compound  symmetry  case  functional  remark  result
SrCo2N2  I4/mcm  (100) surface, 6.0 Å film  DFT (r2SCAN)  -  ionization energy 2.98 eV
Ag2 Ge1 S3  P21/c  (010)-oriented surface, 9.7 Å film  DFT (PBEsol)  -  ionization energy 5.75 eV
Ag1 F5 Fr1  C2/m  (100)-oriented surface, 13.3 Å film  HISS  -  theoretical band gap 0.00 eV
Ca1 Mg2 Pd9  P4/mmm  substitutional In on the Mg site (In_Mg), 1 in 4  DFT (PBEsol)  -  substitution energy 0.08 eV
NiAsS  Pca21  (010) surface, 16.8 Å film  r²SCAN+rVV10  -  density of states within about 0.2 eV of the Fermi level 0.581 states/eV per atom
Mg1 Pt3  I4/mmm  neutral Pt-on-Mg antisite (Pt_Mg), 32-atom cell, Mg-rich  hybrid DFT (HSE06)  doubtful: it includes the strain energy of another functional's geometry  defect formation energy 3.31 eV
Ag1 F4 Pd1  P21/c  (001)-oriented surface, 8.4 Å film  WC  doubtful: a missing or small moment may come from starting with too little spin, or none  density of states within about 0.2 eV of the Fermi level 0.831 states/eV per atom
calcium fluorotitanate (CaTiF6)  -  (001)-oriented film, about 8 Å thick, with Cl for the outermost F  HSE12s  -  ionization energy 9.38 eV
Cu8 Ni4 Sr1  I4/mmm  -  PBEsol+DMFT  -  largest lasting moment of a d shell in the paramagnet 0.128 μB; largest instantaneous moment of a d shell 0.963 μB
Br1 K3 O1  P4/mbm  (101)-oriented surface, 10.6 Å film  hybrid DFT (HSE06)  -  theoretical band gap 1.46 eV
Cu1 Sr1  R-3m  (11-20)-oriented surface, 6.4 Å film  r²SCAN+SOC  doubtful: it includes the strain energy of another functional's geometry  surface energy 0.67 J/m2
Cl4 Cs2 I2 Nb1  I4/mmm  (100)-oriented surface, 15.4 Å film  PET-OMat-S (machine-learned potential)  -  surface energy 0.05 J/m2
Cu1 In4 Pd2  R-3m  neutral Cu-on-Pd antisite (Cu_Pd), 28-atom cell  DFT (r2SCAN)  -  density of states within about 0.4 eV of the Fermi level 0.407 states/eV per atom
Co4 Ni3 Pt1  Pmma  substitutional Au on the Ni site (Au_Ni) (site 3 of 3), 1 in 12  DFT (r2SCAN)  -  density of states within about 0.4 eV of the Fermi level 0.819 states/eV per atom; spin polarisation near the Fermi level -67.96 %; net spin moment of the cell 40.81 μB; largest spin moment on one atom 2.078 μB
ordered Hf0.5Ti0.5NbO4  Cmm2  -  DFT (PBEsol)  -  volume 11.6 Å³/atom
ordered Cd0.5Hg0.5Te  P21/c  -  GW (G₀W₀@r²SCAN)  -  theoretical widest gap near the Fermi level 1.360 eV; theoretical gap between filled and empty levels 1.360 eV